Simulation summary

compound & space group & system & method & ground-state q_Bader(O) [e] & Δq_Bader(O) relative to the pristine bulk [e] \\
\hline
alpha-Al2O3 & R-3c & Y_Al-H_i pair, charge +1, atom: O with 1 H at 0.99 Å, 3 Al at 1.93 to 2.19 Å and 1 Y at 2.40 Å, 1.0 Å from the defect & r2SCAN meta-GGA & -1.55 & 0.12 \\